[r²SCAN with half a core hole] InGaZnO4 (amorphous, quench rate = 3 K/ps), O atom (neighbours Zn at 1.94 Å (which has 4 O), Zn at 1.95 Å (4 O), Zn at 2.01 Å (4 O), In at 2.11 Å (6 O)), defect-free, quenched sample 7, 1 eV broadening, energy scale calibrated to ZnO's measured peak (remark: not checked against measurements; a learned potential made the glass): cross section at the 1st of 2 maxima in the O K-edge NEXAFS spectrum = 1.32 Mb, O K-edge absorption cross section at the 2nd of 2 peaks = 1.03 Mb